We ran HSE06 on cubic B4As3P (No. 215) and found that its calculated band gap Eg is 1.8 eV.
We ran PBE0 on orthorhombic FeAg2GeSe4 (No. 31) and found that its calculated widest DOS gap near the Fermi level EF is 1.816 eV, its calculated occupied-unoccupied gap is 1.816 eV and its maximum site-projected spin moment is 3.431 Bohr magnetons.
We ran PBEsol on a neutral native indium interstitial in triclinic intermetallic MgZr5In6 (No. 2) (24-atom cell) and found that its density of electronic states g(E) within roughly 0.4 eV on either side of the Fermi level is 0.558 states/eV per atom.
We ran HSE06 on the (010) surface of K2S2O5 (P21/m) (12.3 Å film) and found that its mean nearest-neighbour distance is 1.748 angstrom, its z_max − z_min of the slab's atomic positions is 11.58 angstrom and its shortest nearest-neighbor distance is 1.457 angstrom.
We ran HSE06 on monoclinic Bi3SeS3 (No. 11) and found that its density of electronic states g(E) within roughly 0.4 eV on either side of the Fermi level is 0.208 states/eV per atom.
We ran r2SCAN on monoclinic CsHPtF6 (No. 5) and found that its cell parameter a is 8.024 angstrom and its lattice parameter c is 4.823 angstrom.
When a neutral V interstitial in Ti9VSi6 (P312) (32-atom cell) is calculated with BLYP, the density of electronic states g(E) within roughly 0.4 eV on either side of the Fermi level is 0.740 states/eV per atom.
We ran r2SCAN on sulfur substituting for oxygen (2-fold site) in monoclinic scandium vanadium oxide Sc2V2O7 (No. 12) (3.57% S) and found that its cell parameter a is 6.431 angstrom, its lattice parameter b is 8.887 angstrom, its lattice parameter c is 5.093 angstrom, its average bond length at the dopant site (2 nearest neighbors) is 2.335 angstrom and its per-atom volume change ΔV/V0 is 2.037 %.
We ran HSE06 on Bi substituting for Sb in K3Ag3Sb2 (R-3m) (1 in 8) and found that its cell parameter a is 6.245 angstrom, its lattice parameter c is 22.90 angstrom, its average bond length at the dopant site (3 nearest neighbors) is 2.799 angstrom and its per-atom volume change ΔV/V0 is 0.453 %.
When rhombohedral HgAsP (No. 160) is calculated with r2SCAN, the effective mass of electrons is 0.25 m_0.
When tetragonal intermetallic Au9AgIn2 (No. 123) is calculated with r2SCAN, the density of electronic states g(E) within roughly 0.4 eV on either side of the Fermi level is 0.299 states/eV per atom.
When a (100)-oriented monoclinic cesium sodium zinc sulfide CsNaZnS2 surface (No. 15) (10.0 Å film) is calculated with mTASK, the VBM depth below vacuum is 4.6 eV.
When a (110)-oriented orthorhombic iron aluminum boride Fe3Al2B2 surface (No. 65) (11.4 Å film) is calculated with PBEsol, the mean nearest-neighbour distance is 2.081 angstrom, the z_max − z_min of the slab's atomic positions is 10.82 angstrom and the shortest nearest-neighbor distance is 1.729 angstrom.
When a (100)-oriented tetragonal GaKPo2 surface (No. 140) (8.7 Å film) is calculated with optB88-vdW, the conduction band minimum below the vacuum level is 3.9 eV.
When a neutral carbon-site vacancy (next to 2 Nb, 2 Ta and 2 Ti) in tetragonal titanium niobium tantalum carbide TiNb2TaC4 (No. 123) (32-atom cell, from the pure elements) is calculated with r2SCAN (remark: doubtful), the formation energy is 0.6 eV.
We ran r2SCAN on the (001) surface of LiO2 (Pa-3) (7.2 Å film) and found that its vacuum work function is 5.7 eV.
We ran HSE06 on a (100)-oriented tetragonal silver antimonide Ag8Sb surface (No. 139) (17.4 Å film) and found that its density of electronic states g(E) within roughly 0.2 eV on either side of the Fermi level is 0.273 states/eV per atom.
We ran r2SCAN on the (010) surface of Na5InO4 (Pmmn) (15.2 Å film) and found that its calculated band gap Eg is 1.9 eV.
When a (100)-oriented tetragonal gallium aluminum antimonide GaAl4Sb5 surface (No. 119) (6.5 Å film) is calculated with HSE03, the calculated band gap Eg is 0.4 eV. Experimentally, Al0.8Ga0.2Sb (alloy, F-43m) has a band gap of 1.49 eV (300 K, cast ingot, p-type 8.6e17 to 2.8e18 cm-3, optical).
When bromine substituting for platinum in cubic platinum pernitride (PtN2) (No. 205) (1 in 8) is calculated with HSE06 (remark: doubtful: it includes the strain energy of another functional's geometry), the substitutional energy is 7.9 eV.
When tetragonal intermetallic WPt3 (No. 139) is calculated with HSE06, the density of electronic states g(E) within roughly 0.4 eV on either side of the Fermi level is 0.443 states/eV per atom.
We ran PBEsol on TiTaC (P3m1) and found that its density of electronic states g(E) within roughly 0.2 eV on either side of the Fermi level is 0.967 states/eV per atom and its mean carrier speed at the Fermi energy is 2.716 10⁵ m/s.
We ran MACE-MPA-0 (machine-learned potential) on monoclinic CoAsP (No. 14) and found that its G_Hill is 98.56 GPa, its VRH Young's modulus is 245.7 GPa, its highest zone-center phonon frequency of the computed cell is 403.9 1/cm, its ν_VRH is 0.247, its isotropic aggregate VP is 6.798 km s⁻¹ and its transverse wave speed cT in a polycrystalline solid is 3.942 km s⁻¹.
We ran PBEsol on a (101)-oriented tetragonal lanthanum chromium nitride La3Cr2N6 surface (No. 139) (7.5 Å film) and found that its vacuum work function is 3.5 eV.
We ran r2SCAN+rVV10 on chlorine substituting for tellurium (site 4 of 4) in trigonal SiSb4Te7 (No. 164) (1 in 28) and found that its cell parameter a is 4.262 angstrom, its lattice parameter c is 23.89 angstrom, its average bond length at the dopant site (6 nearest neighbors) is 3.090 angstrom and its per-atom volume change ΔV/V0 is -0.188 %.
We ran HSE06 on tin substituting for silicon in hexagonal yttrium disilicide (YSi2) (No. 191) (1 in 16) (remark: doubtful: it includes the strain energy of another functional's geometry) and found that its substitutional energy is 1.1 eV.
We ran r2SCAN on a (10-10)-oriented hexagonal intermetallic Mg6ZnIn2 surface (No. 189) (14.0 Å film) and found that its vacuum work function is 4.0 eV.
When monoclinic GaIn5P3As3 (No. 6) is calculated with PBEsol, the calculated occupied-unoccupied gap is 0.000 eV.
When a (110)-oriented zircon-type holmium orthophosphate surface (4.9 Å film) is calculated with HISS, the calculated band gap Eg is 6.8 eV.
When gold substituting for silver in stannite CdAg2GeSe4 (No. 121) (1 in 10) is calculated with r2SCANh, the calculated widest DOS gap near the Fermi level EF is 0.803 eV and the calculated occupied-unoccupied gap is 0.803 eV.
When sodium substituting for barium (20-fold site) in orthorhombic barium orthosilicate (No. 62) (1 in 8) is calculated with DD-PBE0, the calculated widest DOS gap near the Fermi level EF is 5.239 eV, the net magnetic moment of the simulation cell (spin only) is 1 Bohr magnetons and the maximum site-projected spin moment is 0.547 Bohr magnetons.
When Co substituting for Sn in 1T-SnSe2 (P-3m1) (1 in 9) is calculated with PBEsol, the calculated widest DOS gap near the Fermi level EF is 0.346 eV and the calculated occupied-unoccupied gap is 0.000 eV. Experimentally, undoped SnSe2 (P-3m1) has a band gap of 1.02 eV.